DFT results

Task: estimate the r²SCAN+U result for a neutral Sn vacancy defect (Vac$_\text{Sn}$) in K$_{18}$Ni$_{10}$Sn$_{11}$O$_{40}$ (No. 1) (under tin-rich conditions).
Answer: defect formation enthalpy ΔH$_{f}$ 1.3 eV

Q: What does r2SCAN give for LiTaB$_{3}$ (No. 166)?
A: The crystal density is 7.07 g cm⁻³, the energy relative to the most stable decomposition products is 28 meV atom⁻¹, the E$_{coh}$ is 6.19 eV per atom and the density of states at the Fermi level is 0.21 per eV per atom.

Q: What does HSE06+D3 give for ordered GaSe$_{0.5}$S$_{0.5}$ (No. 160)?
A: The E$_{form}$ is -0.7 eV per atom.

Q: What does r²SCAN+rVV10 give for K$_{8}$Hg$_{2}$In$_{5}$VTe$_{16}$ (No. 111)?
A: The shear elastic modulus is 13 GPa and the modulus of elasticity is 33 GPa.

Q: What does G0W0@r²SCAN give for Ba$_{3}$AlO$_{3}$NH$_{2}$ (No. 62)?
A: The computed G₀W₀ quasiparticle band gap is 5.31 eV.

Task: estimate the r2SCAN result for TaOsIr$_{2}$ (No. 63).
Answer: transport spin polarization (negative if minority spins dominate) 0.00 %, smallest principal value of the plasma frequency tensor 4.17 eV, largest plasma energy ħω_p along any direction 4.74 eV, ρλ product 11.0 10⁻¹⁶ Ω m², ρλ along the best axis 9.5 10⁻¹⁶ Ω m² and worst-axis ρλ product 12.5 10⁻¹⁶ Ω m²

Task: estimate the r2SCAN result for the (012) facet of monoclinic LaTaO$_{4}$ (No. 14).
Answer: specific surface energy 0.9 J/m2

Q: What does r²SCAN0 give for Y$_{2}$Mo$_{3}$O$_{12}$ (No. 167)?
A: The magnetic moment is 0.0 μB/atom.

Q: What does r²SCAN+rVV10 give for Al$_{2}$S$_{3}$ (No. 167)?
A: The cell volume per atom is 17 Å³ per atom.

Task: estimate the r2SCAN result for W$_{2}$B$_{3}$ (No. 194).
Answer: incompressibility 311 GPa

Task: estimate the r2SCAN result for PdPt3Sc4O14 (C2/m).
Answer: cell volume per atom 11 Å³ per atom

Q: What does r2SCAN give for V$_{5}$Mn$_{4}$Fe$_{2}$ (No. 166)?
A: The shear elastic modulus is 99 GPa and the modulus of elasticity is 231 GPa.

Task: estimate the r2SCAN result for CaRhPdSi (No. 63).
Answer: crystal density 6.31 g cm⁻³, energy relative to the most stable decomposition products -47 meV atom⁻¹, E$_{coh}$ 5.04 eV per atom and density of states at the Fermi level 0.31 per eV per atom

Q: What does r2SCAN give for a neutral N vacancy defect (Vac$_\text{N}$) in ordered In$_{0.8}$Al$_{0.2}$N (No. 8) (under nitrogen-rich conditions)?
A: The defect formation enthalpy ΔH$_{f}$ is 0.5 eV.

Task: estimate the r²SCAN+rVV10 result for BaTaO$_{3}$ (No. 221).
Answer: magnetic moment 0.0 μB/atom

Task: estimate the r2SCAN result for BaSr$_{3}$Hf$_{2}$O$_{7}$S (No. 65).
Answer: crystal density 6.41 g cm⁻³, energy relative to the most stable decomposition products 24 meV atom⁻¹ and E$_{coh}$ 6.43 eV per atom